Computed values

optB88-vdW predicts that the Ru-Pt compound RuPt (P4/mmm) ([100]–[001] shear strain: +3.6%) has a lowest optical phonon at the zone centre (negative if imaginary) of 139.0 cm⁻¹.

MACE-MPA-0 (machine-learned potential) gives Al<sub>3</sub>Y<sub>2</sub>GaN<sub>6</sub> (aluminum yttrium gallium nitride) (P-6m2) a lowest optical phonon at the zone centre (negative if imaginary) of -296.2 cm⁻¹.

MACE-MPA-0 (machine-learned potential) gives the Y-Pd-Al compound YPd<sub>6</sub>Al (P4/mmm) a lowest optical phonon at the zone centre (negative if imaginary) of 79.34 cm⁻¹.

PET-OMAD-S (machine-learned potential) predicts that Ir3Pb2Al (P4/mmm) (on the lattice of Ir3Ga2Al) has a lowest optical phonon at the zone centre (negative if imaginary) of 90.87 cm⁻¹.

PBEsol predicts that the Rh-Pt-Cu compound RhPtCu<sub>4</sub> (P4/mmm) has a lowest optical phonon at the zone centre (negative if imaginary) of 81.79 cm⁻¹, a resistivity from phonons at 300 K (in the basal plane) of 6.683 μΩ cm, a resistivity from phonons at 300 K (along c) of 12.95 μΩ cm, an electron-phonon coupling constant λ of 0.248 and an electrons' mean free path at 300 K of 12.13 nm.

PBEsol gives the Zr-V-Mo compound ZrV<sub>4</sub>Mo<sub>3</sub> (P4/mmm) a lowest optical phonon at the zone centre (negative if imaginary) of 118.7 cm⁻¹, a resistivity from phonons at 300 K (in the basal plane) of 25.41 μΩ cm, a resistivity from phonons at 300 K (along c) of 27.48 μΩ cm, an electron-phonon coupling constant λ of 1.097 and an electrons' mean free path at 300 K of 2.607 nm.

PET-OMat-S (machine-learned potential) gives the Pt-Au-Zn-Hg compound Pt<sub>3</sub>Au<sub>6</sub>ZnHg<sub>2</sub> (Cmm2) (+2% (100) biaxial strain) a lowest optical phonon at the zone centre (negative if imaginary) of 31.95 cm⁻¹.

PBEsol predicts that Ti2TaSn (Ama2) has a lowest optical phonon at the zone centre (negative if imaginary) of 70.39 cm⁻¹.

MACE-MPA-0 (machine-learned potential) gives NiSnF<sub>6</sub> (nickel tin fluoride) (R-3) (under uniaxial strain of -1% in the [0001] direction) a lowest optical phonon at the zone centre (negative if imaginary) of 117.9 cm⁻¹.

HSE06 predicts that HfIrSb (F-43m) (on the lattice of TiIrSb) has a lowest optical phonon at the zone centre (negative if imaginary) of 192.8 cm⁻¹.

rigid-ion Morse (force field) gives CaZnO<sub>2</sub> (calcium zinc oxide) (R-3m) (remark: doubtful: it relaxed to a cell whose proportions differ from the given one's by over 8%) a lowest optical phonon at the zone centre (negative if imaginary) of -109.8 cm⁻¹.

PBEsol gives β1-Cu<sub>3</sub>Al (Fm-3m) (+1.5% [111] uniaxial strain, lateral dimensions fixed) a lowest optical phonon at the zone centre (negative if imaginary) of 148.7 cm⁻¹.

r2SCAN predicts that InGa<sub>2</sub>P<sub>3</sub> (indium gallium phosphide) (Cmc2<sub>1</sub>) ((100) biaxial strain, ε<sub>∥</sub> = +2.4%, ε<sub>⊥</sub> = 0) has a lowest optical phonon at the zone centre (negative if imaginary) of 58.25 cm⁻¹.

PBEsol gives epsilon-Ag3Sn (Pmmn) (+2% biaxial strain in the (001) plane, other dimensions held) a lowest optical phonon at the zone centre (negative if imaginary) of 62.74 cm⁻¹.

PBEsol predicts that Sc<sub>3</sub>N<sub>2</sub> (scandium nitride) (P-3m1) ((0001) biaxial strain, ε<sub>∥</sub> = +1.5%, ε<sub>⊥</sub> = 0) has a lowest optical phonon at the zone centre (negative if imaginary) of 149.0 cm⁻¹.

PBEsol gives LaFeGe<sub>3</sub> (lanthanum iron germanide) (I4mm) ((001) biaxial strain, ε<sub>∥</sub> = -2.25%, ε<sub>⊥</sub> = 0) a lowest optical phonon at the zone centre (negative if imaginary) of 115.2 cm⁻¹.

r2SCAN predicts that Sr<sub>4</sub>SnTe<sub>5</sub> (strontium tin telluride) (I4/mmm) (under uniaxial strain of +1.5% in the [001] direction) has a lowest optical phonon at the zone centre (negative if imaginary) of -75.59 cm⁻¹.

r²SCAN+rVV10 predicts that TiZrTaSe<sub>6</sub> (titanium zirconium tantalum selenide) (P3m1) ((0001) biaxial strain, ε<sub>∥</sub> = +1.5%, ε<sub>⊥</sub> = 0) has a lowest optical phonon at the zone centre (negative if imaginary) of 20.19 cm⁻¹.

PET-OMat-S (machine-learned potential) predicts that ScAl<sub>5</sub>N<sub>6</sub> (scandium aluminum nitride) (P-4m2) has a lowest optical phonon at the zone centre (negative if imaginary) of 127.1 cm⁻¹, a mean lattice thermal conductivity at 300 K of 102.8 W/(m K), a lattice thermal conductivity across the c axis at 300 K of 128.5 W/(m K), a lattice thermal conductivity along the c axis at 300 K of 51.48 W/(m K) and a mean lattice thermal conductivity at 300 K with a single isotope of each element of 102.9 W/(m K).

PBEsol predicts that cubic perovskite cesium magnesium chloride (Pm-3m) (at 4 GPa) has a lowest optical phonon at the zone centre (negative if imaginary) of 95.15 cm⁻¹, a mean electronic relative permittivity of 3.243, a long-wavelength refractive index (mean over directions) of 1.801 and a birefringence (extraordinary less ordinary index) of 0.000.

PBEsol gives tetragonal iron disilicide a lowest optical phonon at the zone centre (negative if imaginary) of 229.0 cm⁻¹.

PBEsol gives ScVN2 (R-3m) a lowest optical phonon at the zone centre (negative if imaginary) of 208.4 cm⁻¹.

AM05 gives Heusler YPd<sub>2</sub>Sn (at 5 GPa) a lowest optical phonon at the zone centre (negative if imaginary) of 80.61 cm⁻¹.

BEEF-vdW gives MgBeSi<sub>2</sub>As<sub>4</sub> (I-4) a lowest optical phonon at the zone centre (negative if imaginary) of 93.05 cm⁻¹.

r2SCAN gives K<sub>3</sub>In<sub>2</sub>Br<sub>5</sub> (potassium indium bromide) (I4/mmm) ([110]–[001] shear strain: +2.25%) a lowest optical phonon at the zone centre (negative if imaginary) of 11.99 cm⁻¹.

optB88-vdW gives Sn3S3Se2Te (R3) a lowest optical phonon at the zone centre (negative if imaginary) of 56.25 cm⁻¹.

PBEsol gives cesium platinum chloride (Cs2PtCl6) (Fm-3m, cubic) a lowest optical phonon at the zone centre (negative if imaginary) of 49.64 cm⁻¹.

MACE-MPA-0 (machine-learned potential) predicts that ScBN2 (R3m) has a lowest optical phonon at the zone centre (negative if imaginary) of -133.5 cm⁻¹.

LDA+SOC predicts that Fr<sub>2</sub>NaGaF<sub>6</sub> (francium sodium gallium fluoride) (Fm-3m) has a lowest optical phonon at the zone centre (negative if imaginary) of 67.60 cm⁻¹.

CHGNet 0.3.0 (machine-learned potential) predicts that antiperovskite Ca3SnO (Pm-3m) has a lowest optical phonon at the zone centre (negative if imaginary) of -184.7 cm⁻¹.

HSE06 gives AuCdAlS<sub>3</sub> (gold cadmium aluminum sulfide) (Cm) a lowest optical phonon at the zone centre (negative if imaginary) of -28.70 cm⁻¹.

MACE-MPA-0 (machine-learned potential) gives D022 VPt<sub>3</sub> (I4/mmm) (+2% (100) biaxial strain) a lowest optical phonon at the zone centre (negative if imaginary) of 86.36 cm⁻¹.